Q: What does r2SCAN+rVV10 with HSE06 band edges give for barium nickelate (10-10) covered by potassium hexafluorosilicate (111)?
A: The valence band step from BaNiO$_{3}$ to K$_{2}$SiF$_{6}$ is -4.09 eV and the conduction band step from BaNiO$_{3}$ to K$_{2}$SiF$_{6}$ is 2.91 eV.